Computed values

bare θ-TaN(0001), ending in Ta, surface Ta atom (bonded to 3 N, and to O of the adsorbate; level with the adsorbate-free surface's top heavy atom) beside reacted EtOH (split into C2H5O (on Ta) and H (on Ta)), coverage 1.12 per nm² | PBEsol ΔSCF on r2SCAN+rVV10 geometries (remark: its lab check passed, but had no case like this; the surface is metastable, as it has a lower form; its calibration, in a metal, may not carry over; other products may be lower) | BE(Ta 4f7/2) relative to the Fermi edge with single-line experimental calibration: 22.85 eV